adsorbate-free Ag(111) surface, ordered monolayer of the carboxylic acid C7H5F9O2 (R-COOH → RCOO* + ½ H2, R = 1H,1H,2H,2H-perfluorohexyl) | optB88-vdW on rev-vdW-DF2 geometries (remark: this kind of calculation missed its lab check) | packing density with the lowest energy per molecule (out of 2.32, 2.78 and 3.47) 3.47 molecules/nm²
unmodified AlN (10-10) surface, ordered monolayer of the sulfonic acid C10H5F17O3S (R-SO3H → RSO3* + H*, R = 1H,1H,2H,2H-perfluorodecyl, H* on a surface anion) | r2SCAN+rVV10 on rev-vdW-DF2 geometries (remark: this kind of calculation missed its lab check) | packing density with the lowest energy per molecule (out of 2.16, 2.59 and 3.24) 3.24 molecules/nm²
adsorbate-free monoclinic HfO2(001) surface, ordered monolayer of the thiol C6HF5S (R-SH → RS* + H*, R = pentafluorophenyl, H* on a surface anion) | r2SCAN+rVV10 on rev-vdW-DF2 geometries (remark: this kind of calculation missed its lab check; at one density or more, includes a rearrangement of the surface; at one density or more, the reference surface relaxed to a lower form) | packing density with the lowest energy per molecule (out of 1.9, 2.53 and 3.79) 1.90 molecules/nm²
unmodified TiN (100) surface, ordered monolayer of the phosphonic acid C6H2F5O3P (R-PO(OH)2 → RPO3H* + ½ H2, R = pentafluorophenyl) | r2SCAN+rVV10 on rev-vdW-DF2 geometries (remark: this kind of calculation missed its lab check) | packing density with the lowest energy per molecule (out of 2.8, 3.2 and 3.74) 3.74 molecules/nm²
adsorbate-free Pd(111) surface, ordered monolayer of the thiol C10H5F17S (R-SH → RS* + ½ H2, R = 1H,1H,2H,2H-perfluorodecyl) | r2SCAN+rVV10 on rev-vdW-DF2 geometries (remark: this kind of calculation missed its lab check; r2SCAN+rVV10's magnetism here may be an artefact) | packing density with the lowest energy per molecule (out of 2.54, 3.05 and 3.81) 2.54 molecules/nm²
adsorbate-free Pt(111) surface, ordered monolayer of C6H6O (R-OH → RO* + ½ H2, R = phenyl) | optB88-vdW on rev-vdW-DF2 geometries (remark: this kind of calculation missed its lab check) | packing density with the lowest energy per molecule (out of 3.75, 4.28 and 5) 3.75 molecules/nm²
adsorbate-free Ir(111) surface, ordered monolayer of the phosphonic acid C6H7O3P (R-PO(OH)2 → RPO3* + H2, R = phenyl) | optB88-vdW on rev-vdW-DF2 geometries (remark: this kind of calculation missed its lab check) | packing density with the lowest energy per molecule (out of 3.93, 4.49 and 5.24) 5.24 molecules/nm²
unmodified NiAl (110) surface, ordered monolayer of the thiol C12H26S (R-SH → RS* + ½ H2, R = dodecyl) | BEEF-vdW on rev-vdW-DF2 geometries (remark: this kind of calculation missed its lab check) | packing density with the lowest energy per molecule (out of 3.46 and 4.33) 3.46 molecules/nm²